When tetragonal PbTiO3 in P4mm (+1.6% uniaxial strain along [001], other dimensions held) is calculated with revPBE, the theoretical energy band gap is 2.1 eV.

When Sc5AlN6 in #10 is calculated with PET-MAD-S 1.6 (machine-learned potential) (remark: without LO-TO splitting), the highest Γ-point phonon frequency is 705 1/cm.

When phosgenite-type Pb2CO3Br2 (at 2.5 GPa) is calculated with r2SCAN meta-GGA, the electron effective mass m* is 0.52 m_0.

When AgCu7O4 in #166 is calculated with MACE-MPA-0 (machine-learned potential) (remark: doubtful: it relaxed to a cell whose proportions differ from the given one's by over 8%), the atomic volume is 14 A^3/atom.